Calculated properties

PBEsol gives a (11-20)-oriented surface of rhombohedral In5PAs3Sb in #160 (4.3 Å slab) an electron affinity of 3.7 eV.